Calculated properties

oxygen vacancy near the GeO₂/Ge(110) interface, layer: amorphous GeO₂, distance from interface 1: 4.4 Å, bonded atoms: 2 Ge
functional: HISS
remark: one site in one model; a metastable level in HSE06; the same calculation in HSE06 missed its lab check
transition level above valence band of Ge (+2/+1): 0.22 eV